Computed values

| Crystal | Case | Functional | Remark | Energy relative to the polar o-phase (Pca2_1) [meV per formula unit] |
|---|---|---|---|---|
| lanthanum and scandium co-doped monoclinic HfO2 (P21/c) on 6.25% and 6.25% of cation sites respectively, with 3.12% of O sites vacant for charge compensation | cell and ions relaxed to zero stress, single Hf28La2Sc2O62 SQS cell | r2SCAN | not checked against measurements | -38.8 |
| antipolar o-Hf0.5Zr0.5O2 (Pbca) with 6.25% La cation substitution compensated by 1.56% vacancies on the O sublattice | cell and ions relaxed to zero stress, single Hf15Zr15La2O63 SQS cell | PBEsol | not checked against measurements | -7.1 |
| Sr-doped monoclinic HfO2 (P21/c) with Sr on 3.12% of cation sites and charge-compensating vacancies on 1.56% of O sites | cell and ions relaxed to zero stress, single Hf31SrO63 SQS cell | PBEsol | not checked against measurements | -47.4 |
| P42/nmc tetragonal Hf0.5Zr0.5O2, Ca on 3.12% of cation sites, compensating O vacancies on 1.56% of O sites | cell and ions relaxed to zero stress, single Zr16Hf15CaO63 SQS cell | PBEsol | the same calculation in r2SCAN+rVV10 missed its lab check | 33.5 |
| monoclinic P21/c Hf0.5Zr0.5O2 co-doped with Sc (12.5%) and Nb (12.5%) on the cation sublattice | cell and ions relaxed to zero stress, single Hf12Zr12Sc4Nb4O64 SQS cell | LDA | not checked against measurements | -45.8 |
| tetragonal (P42/nmc) Hf0.5Zr0.5O2 co-doped with La on 6.25% and Si on 3.12% of the cation sites, with compensating vacancies on 1.56% of the O sites | cell and ions relaxed to zero stress, single Zr15Hf14La2SiO63 SQS cell | HSE06 on r2SCAN+rVV10 geometries | the same calculation in r2SCAN+rVV10 missed its lab check | -16.8 |
| antipolar orthorhombic Pbca HfO2 with a titanium cation fraction of 6.25% | cell and ions relaxed to zero stress, single Hf30Ti2O64 SQS cell | HSE06 on r2SCAN+rVV10 geometries | not checked against measurements | -9.7 |
| tetragonal (P42/nmc) Hf0.5Zr0.5O2 with V on 12.5% of the cation sites and N on 6.25% of the anion sites | stress-free, one quasi-random Hf14Zr14V4O60N4 cell | r2SCAN+rVV10 | this method missed its lab check; the tetragonal cell is distorted, and is tetragonal only on average | 1.2 |